First-principles data

compound, theory, remark, base-10 logarithm of the per-site reverse rate constant in s⁻¹ at 300 °C and unit coverages
reaction AlH(EtCp)* → Al(EtCp)* + H* on Al/Ru-terminated RuAl(110), harmonic transition-state theory on rev-vdW-DF2, "this method missed its lab check on barriers; no saddle, as the path falls straight to the products", 12.3
SiBr2N(CH3)2* → SiBrN(CH3)2* + Br* on the Si/Ti-terminated C54-TiSi2(131) surface (lattice parameters a < b < c), harmonic transition-state theory on optB88-vdW//rev-vdW-DF2, the same calculation in rev-vdW-DF2 missed its lab check on barriers; a pose with a barely broken bond is lower; the path may not begin at the reactant's pose, 7.0
reaction MoHCp(CO)* → MoH(Cp)* + CO* on Mo(110), harmonic transition-state theory on RPBE//rev-vdW-DF2, "an adsorbate's ring lies on the surface, and has nearly left its metal; only an estimate, as no saddle converged", 13.1
RhCl(PF3)2* + Si* -> Rh(PF3)2* + SiCl* on Rh (211), harmonic transition-state theory on RPBE//rev-vdW-DF2, "a lower path, on which other bonds change too, may exist; the barrier may be far too high, as the path may not begin at the reactant's lowest pose", -3.0